Computed values

ωB97M-V//ωB97X-D3(BJ) run on gas-phase dissociative ionization e⁻ + SiMeF2 → SiMeF⁺ + F + 2 e⁻ (remark: not checked against measurements) finished: thermochemical threshold energy at 0 K = 13.81 eV
PBE0-D3(BJ) run on gas-phase reaction Ir(EtCp)(cod) → Ir(EtCp) + cod, cod: 1,5-cyclooctadiene (remark: not checked against measurements) finished: bond dissociation enthalpy at 298 K = 501.2 kJ/mol, reaction entropy at 298 K and 1 bar = 242 J/(mol K)